Calculated properties

a mean-field microkinetic model on r²SCAN+rVV10//rev-vdW-DF2 (worse than guessing on published processes) gives Cu grown on Cu(111) by thermal [Cu(Me-amd)]2/SiH(CH3)3 ALD (doses: 10 Pa for 2 s then 100 Pa for 10 s, with 5 s purges, Me-amd: N,N'-dimethylacetamidinate) (remark: this model missed its lab check; the precursor already loosens a ligand as it lands; the model has no sink for the precursor's carbon, so any that stays limits growth; unlimited, CVD-like growth from an endless supply of gas) a net Cu growth per cycle (100 °C) of 1.3 atoms/nm².